Calculated properties

NaTa3O8 (Ibam) / r2SCAN / frequency of the strongest IR mode 544 cm⁻¹ / intensity of the strongest infrared line 2549 km/mol / total IR intensity 16331 km/mol / highest polar LO phonon frequency 862 cm⁻¹
BaMn2O(PO4)2 (C2) / r2SCAN+U and HSE06 / frequency of the strongest IR mode 998 cm⁻¹ / intensity of the strongest infrared line 1423 km/mol / total IR intensity 9154 km/mol / highest polar LO phonon frequency 1161 cm⁻¹
CaIn2F8 (C2/m) / r2SCAN / frequency of the strongest IR mode 361 cm⁻¹ / intensity of the strongest infrared line 493 km/mol / total IR intensity 2643 km/mol / highest polar LO phonon frequency 628 cm⁻¹
SrCa(O2)2 (C2/m) / r2SCAN / frequency of the strongest IR mode 186 cm⁻¹ / intensity of the strongest infrared line 424 km/mol / total IR intensity 1821 km/mol / highest polar LO phonon frequency 460 cm⁻¹
LuOBr (P4/nmm) / r2SCAN+rVV10 and r2SCAN / frequency of the strongest IR mode 397 cm⁻¹ / intensity of the strongest infrared line 1074 km/mol / total IR intensity 1458 km/mol / highest polar LO phonon frequency 599 cm⁻¹
CuZn2TeO6 (P21/c) / r2SCAN and HSE06 / frequency of the strongest IR mode 445 cm⁻¹ / intensity of the strongest infrared line 653 km/mol / total IR intensity 6197 km/mol / highest polar LO phonon frequency 802 cm⁻¹
NiCoF4 (Cmmm) / r2SCAN+U and HSE06 / frequency of the strongest IR mode 363 cm⁻¹ / intensity of the strongest infrared line 400 km/mol / total IR intensity 1305 km/mol / highest polar LO phonon frequency 549 cm⁻¹
high-temperature BaSiO3 / r2SCAN / frequency of the strongest IR mode 991 cm⁻¹ / intensity of the strongest infrared line 676 km/mol / total IR intensity 3131 km/mol / highest polar LO phonon frequency 1080 cm⁻¹
Sn3O4 (P42/mbc) / r2SCAN / frequency of the strongest IR mode 431 cm⁻¹ / intensity of the strongest infrared line 1749 km/mol / total IR intensity 5837 km/mol / highest polar LO phonon frequency 603 cm⁻¹
tarapacaite (K2CrO4) / r2SCAN / frequency of the strongest IR mode 921 cm⁻¹ / intensity of the strongest infrared line 702 km/mol / total IR intensity 2497 km/mol / highest polar LO phonon frequency 991 cm⁻¹
AuAsO4 (C2/c) / r2SCAN / frequency of the strongest IR mode 757 cm⁻¹ / intensity of the strongest infrared line 1046 km/mol / total IR intensity 3642 km/mol / highest polar LO phonon frequency 877 cm⁻¹
WMo2Se4S2 (P3m1) / r2SCAN+rVV10 and r2SCAN / frequency of the strongest IR mode 291 cm⁻¹ / intensity of the strongest infrared line 130 km/mol / total IR intensity 200 km/mol / highest polar LO phonon frequency 425 cm⁻¹
CaVSeO6 (P-31c) / r2SCAN and HSE06 / frequency of the strongest IR mode 333 cm⁻¹ / intensity of the strongest infrared line 1892 km/mol / total IR intensity 7035 km/mol / highest polar LO phonon frequency 763 cm⁻¹
Ba2FeInO5 (Imma) / r2SCAN+U and HSE06 / frequency of the strongest IR mode 634 cm⁻¹ / intensity of the strongest infrared line 931 km/mol / total IR intensity 6446 km/mol / highest polar LO phonon frequency 770 cm⁻¹
CsMnF4·2H2O (C2/c) / r2SCAN+U and HSE06 / frequency of the strongest IR mode 3449 cm⁻¹ / intensity of the strongest infrared line 2838 km/mol / total IR intensity 8285 km/mol / highest polar LO phonon frequency 3512 cm⁻¹
Mg3HgO4 (Cmmm) / r2SCAN / frequency of the strongest IR mode 249 cm⁻¹ / intensity of the strongest infrared line 1074 km/mol / total IR intensity 5418 km/mol / highest polar LO phonon frequency 639 cm⁻¹